gaseous Ti(OMe)4(AsH3), name: (arsine)tetramethoxotitanium / binary-encounter-Bethe (BEB) theory on Hartree-Fock orbitals with an ωB97M-V threshold (remark: not checked against measurements) / peak electron-impact TICS: 24.7 Å² / incident electron energy at maximum ionization cross section: 81 eV
gaseous Ti(CF3)(OMe)3, name: trimethoxo(trifluoromethyl)titanium / binary-encounter-Bethe (BEB) theory on G0W0 levels//ωB97X-D3(BJ) (remark: not checked against measurements) / peak electron-impact TICS: 23.1 Å² / incident electron energy at maximum ionization cross section: 92 eV
gaseous MoClBr4, name: tetrabromochloromolybdenum / binary-encounter-Bethe (BEB) theory on G0W0 levels//ωB97X-D3(BJ) (remark: not checked against measurements) / peak electron-impact TICS: 25.9 Å² / incident electron energy at maximum ionization cross section: 62 eV
gaseous BCl2(NMe2), name: dichloro(dimethylamino)borane / binary-encounter-Bethe (BEB) theory on Hartree-Fock orbitals with an ωB97M-V threshold (remark: this method missed its lab check) / peak electron-impact TICS: 15.0 Å²
gaseous SeH(NH2), name: amidohydridoselenium / binary-encounter-Bethe (BEB) theory on Hartree-Fock orbitals with an ωB97M-V threshold (remark: this method missed its lab check) / peak electron-impact TICS: 7.10 Å²
gaseous SnCl3I, name: trichloroiodotin / binary-encounter-Bethe (BEB) theory on G0W0 levels//ωB97X-D3(BJ) (remark: this method missed its lab check) / peak electron-impact TICS: 18.5 Å²
gaseous InMe(O2CH), name: (formato)(methyl)indium / binary-encounter-Bethe (BEB) theory on G0W0 levels//ωB97X-D3(BJ) (remark: this method missed its lab check) / peak electron-impact TICS: 12.8 Å²
gaseous Sc(MeCp)3, name: tris(methylcyclopentadienyl)scandium / binary-encounter-Bethe (BEB) theory on G0W0 levels//ωB97X-D3(BJ) (remark: not checked against measurements) / peak electron-impact TICS: 50.7 Å² / incident electron energy at maximum ionization cross section: 70 eV
gaseous NbF, name: niobium monofluoride / binary-encounter-Bethe (BEB) theory on G0W0 levels//ωB97X-D3(BJ) (remark: not checked against measurements) / peak electron-impact TICS: 7.76 Å² / incident electron energy at maximum ionization cross section: 68 eV
gaseous c-C3H6, name: cyclopropane / binary-encounter-Bethe (BEB) theory on G0W0 levels//ωB97X-D3(BJ) (remark: this method missed its lab check) / peak electron-impact TICS: 8.35 Å²
gaseous SbOF2, name: difluorooxoantimony / binary-encounter-Bethe (BEB) theory on Hartree-Fock orbitals with an ωB97M-V threshold (remark: this method missed its lab check) / peak electron-impact TICS: 6.36 Å²
gaseous PbH2, name: lead dihydride / binary-encounter-Bethe (BEB) theory on Hartree-Fock orbitals with an ωB97M-V threshold (remark: this method missed its lab check; too low, as an outer core shell is left out) / peak electron-impact TICS: 5.87 Å²